1. F diffusion along the symmetrical [1$\bar{1}$0] tilt boundary (Σ = 3, (112) boundary plane) in body-centred cubic W: DFT (PBEsol) (remark: the same calculation in r2SCAN missed its lab check) substitutional F energy relative to the most stable F site there 0.00 eV, relative energy of interstitial F, referenced to the most stable F state there 0.27 eV
2. F diffusion in bulk fcc Al: r2SCAN meta-GGA (remark: this method missed its lab check) substitutional F energy relative to the most stable F site there 0.00 eV, E(F_Al + V_Al pair) − E(most stable F state there) 0.10 eV, relative energy of interstitial F, referenced to the most stable F state there 0.30 eV